First-principles data

r2SCAN+rVV10 run on α-cristobalite SiO2(101) with 4.9 single silanols per nm², gain peak (mostly the Hf-H stretch of HfH bonded to four O) in the infrared difference spectrum (after less before, reacting groups only, field normal to the surface, 20 cm-1 line width) of the step O-Hf(OMe)3* → O-HfH(OMe)2* + H2C=O (earlier: Hf(OMe)4 monomer binds at O-H and loses OMe as MeOH), 1.6 nm² cell (remark: such values missed their lab check in r2SCAN+rVV10; the product may have lower forms) finished: harmonic wavenumber = 1726 cm-1
r²SCAN run on Si-site vacancy near SiO2 on Si(001), model #3, 4.9 Å deep on the Si side of interface 1, 4 Si bonds at the site (remark: one site in one model; a nearby site is lower; a lower state of another sort isn't counted; a broken-symmetry spin state; the same calculation in HSE06 missed its lab check) finished: transition level above valence band of Si (0/-1) = 0.68 eV